DFT results

Formula  Space group  Case  Theory  Calculated Eg [eV]
ordered Cs0.5Rb0.5VN2  F-43m  -2% uniaxial strain parallel to [110]  DFT-PBEsol  0.54